Computed values

Compound & Symmetry & Functional & Result \\
\hline
Hf₂Si₃ & #10 & r2SCAN & theoretical density 8.23 g cm⁻³; cohesive energy (E_coh) 5.83 eV/atom; electronic DOS g(E_F) 0.38 per eV per atom \\
SrYPd6 & P4/mmm & r2SCAN & theoretical density 9.46 g cm⁻³; E_compound − E_competing phases 83 meV/atom; cohesive energy (E_coh) 4.44 eV/atom; electronic DOS g(E_F) 0.44 per eV per atom \\